DFT results

Compound & Space group & Method & Remark & Maximum zone-center phonon frequency (no LO-TO splitting) [cm-1] \\
\hline
trigonal SrPbCu$_2$O$_2$Se$_2$ & P3m1, #156 & rVV10 & without LO-TO splitting & 461 \\